First-principles data

| Formula | Space group | Case | Method | Remark | Result |
|---|---|---|---|---|---|
| HfAl | Cmcm, #63 | vacancy-mediated Hf self-diffusion jump, 4.12 Å hop along (0, -0.33, 0.5) in fractional coordinates | GGA-PBEsol | not checked against measurements | saddle-point energy relative to the initial state 4.30 eV |
| orthorhombic (Pca2_1) ZrO2(001) ferroelectric capacitor with Ru(0001) electrodes at zero bias | - | 8 cation layers thick, hcp Ru strained to match the film, abrupt interfaces, single domain, polarization relative to cubic fluorite | LDA on r2SCAN+rVV10 geometries | the same calculation in HSE06 missed its lab check; the electrode is strained by up to 5.5% | electron barrier Φe at the interface with negative bound polarization charge 1.67 eV; electron injection barrier at the electrode to which the polarization points 1.83 eV; hole SBH at the interface on the tail side of the polarization vector 2.14 eV; Φp (P pointing toward the interface) 1.98 eV |